{"formula": "Sc6RuP2", "sg": "P31m", "case": "neutral Ru on the P site, 27-atom host supercell, chemical potentials taken from the elemental phases", "xc": "HSE06", "remark": "doubtful: it includes the strain energy of another functional's geometry", "formation enthalpy [eV]": 1.96}
{"formula": "Yb2Pd2In", "sg": "P4/mbm", "case": "neutral Yb vacancy, 40-atom host supercell, chemical potentials taken from the elemental phases", "xc": "r2SCAN", "remark": "doubtful", "formation enthalpy [eV]": 3.05}
{"formula": "Hf3NbTi2C6", "sg": "C2/m", "case": "neutral Nb-on-Hf antisite (site 1 of 2), 24-atom cell, from the pure elements", "xc": "HSE06", "remark": "doubtful: it includes the strain energy of another functional's geometry", "formation enthalpy [eV]": 0.63}
{"formula": "TaNbCu3Al3", "sg": "P4mm", "case": "neutral Al on the Nb site, 32-atom host supercell, chemical potentials taken from the elemental phases", "xc": "rev-vdW-DF2", "remark": "doubtful: it includes the strain energy of another functional's geometry", "formation enthalpy [eV]": -0.55}
{"formula": "WPt5", "sg": "Cmmm", "case": "neutral Pt vacancy (site 1 of 3), 36-atom supercell, Pt-rich conditions", "xc": "r2SCAN", "formation enthalpy [eV]": 0.75}
{"formula": "Zr2ZnGa3", "sg": "R-3m", "case": "neutral Zn on the Ga site, 24-atom host supercell, chemical potentials taken from the elemental phases", "xc": "r2SCAN+rVV10", "formation enthalpy [eV]": 0.22}
{"formula": "Ca2ZnO3", "sg": "Immm", "case": "neutral O vacancy (site 1 of 2), 30-atom host supercell, chemical potentials taken from the elemental phases", "xc": "r2SCAN+D3(BJ)", "formation enthalpy [eV]": 6.07}
{"formula": "Al3BN2P2", "sg": "P3m1", "case": "neutral interstitial H, 32-atom host supercell, chemical potentials taken from the elemental phases", "xc": "r2SCAN-L", "remark": "doubtful: it includes the strain energy of another functional's geometry", "formation enthalpy [eV]": 0.65}
{"formula": "NbWTi2O8", "sg": "Cmm2", "case": "neutral Nb on the Ti site (site 2 of 2), 24-atom host supercell, chemical potentials taken from the elemental phases", "xc": "HSE06", "remark": "doubtful: it includes the strain energy of another functional's geometry", "formation enthalpy [eV]": 1.50}
{"formula": "ZrNi4Ga", "sg": "F-43m", "case": "neutral Ga vacancy, 24-atom host supercell, chemical potentials taken from the elemental phases", "xc": "HSE06", "remark": "doubtful: it includes the strain energy of another functional's geometry", "formation enthalpy [eV]": 2.11}
{"formula": "CdZn5S5Se", "sg": "Cm", "case": "neutral Zn vacancy (site 1 of 5), 36-atom host supercell, chemical potentials taken from the elemental phases", "xc": "HSE06", "remark": "doubtful: it includes the strain energy of another functional's geometry", "formation enthalpy [eV]": 4.93}
{"formula": "ordered W0.25Mo0.75Se2", "sg": "Imm2", "case": "neutral W on the Mo site (site 2 of 2), 24-atom host supercell, chemical potentials taken from the elemental phases", "xc": "MACE-MPA-0 (machine-learned potential)", "remark": "doubtful: it includes the strain energy of another functional's geometry", "formation enthalpy [eV]": 0.38}
{"formula": "Ru2PtCuAl2", "sg": "Cmmm", "case": "neutral Al vacancy, 24-atom host supercell, chemical potentials taken from the elemental phases", "xc": "PET-OMAD-S (machine-learned potential)", "formation enthalpy [eV]": 3.96}
{"formula": "CeNiSb2", "sg": "P4/nmm", "case": "neutral Ni vacancy, 32-atom cell, from the pure elements", "xc": "r2SCAN", "formation enthalpy [eV]": 0.11}
{"formula": "CaNi2Ga2", "sg": "I4/mmm", "case": "neutral Ca vacancy, 25-atom host supercell, chemical potentials taken from the elemental phases", "xc": "BEEF-vdW", "remark": "doubtful: it includes the strain energy of another functional's geometry", "formation enthalpy [eV]": 2.92}
{"formula": "In2Ga8P5Sb5", "sg": "Cm", "case": "neutral Ga vacancy (site 8 of 8), 40-atom cell, from the pure elements", "xc": "r2SCAN", "formation enthalpy [eV]": 1.69}
{"formula": "W2Mo3S6Se4", "sg": "Cm", "case": "neutral W vacancy (next to 3 S and 3 Se), 30-atom cell, from the pure elements", "xc": "rVV10", "formation enthalpy [eV]": 5.04}
{"formula": "La2AgCu3Al4", "sg": "P-4m2", "case": "neutral Cu on the Al site (site 3 of 3), 30-atom host supercell, chemical potentials taken from the elemental phases", "xc": "PBEsol", "formation enthalpy [eV]": 1.01}
{"formula": "Pt9AgCu2", "sg": "P4/mmm", "case": "neutral Pt vacancy (site 4 of 4), 48-atom host supercell, chemical potentials taken from the elemental phases", "xc": "PBEsol", "formation enthalpy [eV]": 1.44}
{"formula": "Fe2AlGe", "sg": "P4/mmm", "case": "neutral Fe-on-Al antisite, 32-atom cell, from the pure elements", "xc": "r2SCAN", "remark": "doubtful: the cells may be in different spin or electronic states, so their differences needn't come from the stated change", "formation enthalpy [eV]": 0.18}
{"formula": "Sr2Au3CuGa4", "sg": "C222", "case": "neutral Au vacancy (4-fold site), 30-atom host supercell, chemical potentials taken from the elemental phases", "xc": "AM05", "remark": "doubtful: it includes the strain energy of another functional's geometry", "formation enthalpy [eV]": 1.10}
{"formula": "Ba5Sr2Ca5", "sg": "C2/m", "case": "neutral Sr vacancy, 36-atom host supercell, chemical potentials taken from the elemental phases", "xc": "r2SCAN", "formation enthalpy [eV]": 1.02}
{"formula": "CsPd2F5", "sg": "C2/c", "case": "neutral interstitial H, 32-atom host supercell, chemical potentials taken from the elemental phases", "xc": "SG4", "remark": "doubtful: it includes the strain energy of another functional's geometry", "formation enthalpy [eV]": -0.61}
{"formula": "Co3Ga3Ge", "sg": "R-3m", "case": "neutral Ge-on-Co antisite, 28-atom cell, from the pure elements", "xc": "HSE06", "remark": "doubtful: it includes the strain energy of another functional's geometry", "formation enthalpy [eV]": 2.74}
{"formula": "Hf2NiSi2", "sg": "P4/mbm", "case": "neutral Ni-on-Si antisite, 30-atom cell, from the pure elements", "xc": "SevenNet-0 (machine-learned potential)", "formation enthalpy [eV]": 1.20}
{"formula": "YAu5", "sg": "F-43m", "case": "neutral Au vacancy (6-fold site), 24-atom supercell, Y-rich conditions", "xc": "r2SCAN+SOC", "remark": "doubtful: it includes the strain energy of another functional's geometry", "formation enthalpy [eV]": -0.32}
{"formula": "MgZnGa4O8", "sg": "C2/m", "case": "neutral native O interstitial, 28-atom host supercell, chemical potentials taken from the elemental phases", "xc": "SOGGA", "remark": "doubtful: it includes the strain energy of another functional's geometry", "formation enthalpy [eV]": 2.30}
{"formula": "TaW2MoSe8", "sg": "P-6m2", "case": "neutral Se vacancy (site 2 of 4), 36-atom host supercell, chemical potentials taken from the elemental phases", "xc": "rVV10", "formation enthalpy [eV]": 3.05}
{"formula": "La3Sc2Ge3", "sg": "P63/mcm", "case": "neutral N interstitial, 32-atom cell, from the pure elements", "xc": "r2SCAN", "formation enthalpy [eV]": -3.23}
{"formula": "GaAl3N3P", "sg": "Cm", "case": "neutral interstitial O, 32-atom host supercell, chemical potentials taken from the elemental phases", "xc": "MACE-MPA-0+D3(BJ) (machine-learned potential)", "formation enthalpy [eV]": -1.68}
{"formula": "Mn4FeGe3", "sg": "P-31m", "case": "neutral Mn vacancy (8-fold site), 32-atom host supercell, chemical potentials taken from the elemental phases", "xc": "MACE-MPA-0 (machine-learned potential)", "formation enthalpy [eV]": 0.73}
{"formula": "B4P2AsSb", "sg": "P-4m2", "case": "neutral B-on-P antisite, 32-atom cell, from the pure elements", "xc": "PET-OMat-S (machine-learned potential)", "formation enthalpy [eV]": 2.44}